Q: What does harmonic transition-state theory on RPBE//rev-vdW-DF2 give for the dissociation of adsorbed HI into adsorbed H and I on Ru(0001) with 9.8 preadsorbed CO per nm² (supercell area of 1.02 nm²) (remark: the saddle is mainly another motion than the bond's breaking)?
A: The log10 of the backward rate constant in site⁻¹ s⁻¹ at 300 °C and unit coverages is -0.4.

Q: What does harmonic transition-state theory on r2SCAN+rVV10//rev-vdW-DF2 give for the reaction Al(EtCp)(CH3)* → Al(CH3)* + (EtCp)* on Al-terminated NiAl(100) (remark: the same calculation in rev-vdW-DF2 missed its lab check on barriers)?
A: The log10 of the backward rate constant in site⁻¹ s⁻¹ at 300 °C and unit coverages is -2.6.

Q: What does harmonic transition-state theory on RPBE//rev-vdW-DF2 give for the reaction SiH3CH3* → CH3* + SiH3* on Si-terminated Mo3Si(110) precovered with 3.7 PF3 per nm² (supercell area of 1.35 nm²) (remark: the layer rearranges into a higher form than its reference, and a lower one may exist)?
A: The log10 of the backward rate constant in site⁻¹ s⁻¹ at 300 °C and unit coverages is 4.4 and the log10(reaction probability per collision from the gas) at 300 °C, site blocking by the layer ignored is -17.9.

Q: What does harmonic transition-state theory on r2SCAN+rVV10//rev-vdW-DF2 give for the reaction RhCp(CO)2* + H* → Rh(CO)2* + CpH* on Rh(100) (remark: the same calculation in rev-vdW-DF2 missed its lab check on barriers; the saddle is only one stage's, and another may be higher; DFT didn't follow the whole path)?
A: The log10 of the backward rate constant in site⁻¹ s⁻¹ at 300 °C and unit coverages is 3.7.